Al on Y's site next to Al on Y's site in cubic Y2O3 (space group Ia-3) was studied in hybrid DFT (HSE06), where its charge-state transition level (+/0) referenced to the VBM equals 1.21 eV, its donor ionization energy (+/0) equals 4.45 eV, its acceptor ionization energy (0/-) equals 5.19 eV and its charge-state transition level (0/-) under the CBM equals 0.46 eV.